Computed values

Within HSE06, Cu2HgSiTe2S2 [Fmm2] is found to have a calculated band gap of 0.84 eV. Within r²SCAN, the (001) surface of V6W5Mo [Immm] (12.9-Å-thick slab) is found to have a calculated band gap of 0.00 eV.